Cu(111) (clean surface), inhibitor layer of dichlorodimethylsilane (bound by SiMe2Cl2 → SiC2H6Cl* + Cl*), 1.48 nm² of surface per supercell / RPBE//r2SCAN+rVV10 (remark: r2SCAN+rVV10 missed its lab check on layers' densities and losses; this layer may not form) / maximum coverage before sites run out or added molecules gain over 0.5 eV less than the first 2.0 molecules per nm²
bare cubic TaN(100), distorted, inhibitor layer of butylphosphonic acid (bound by BuPO3H2 → PC4H10O3* + ½ H2), 1.54 nm² cell / RPBE//r2SCAN+rVV10 (remark: r2SCAN+rVV10 missed its lab check on layers' densities and losses; its electronic state is in doubt; r2SCAN+rVV10's magnetism here may be an artefact) / maximum coverage before sites run out or added molecules gain over 1.9 eV less than the first 5.2 molecules per nm²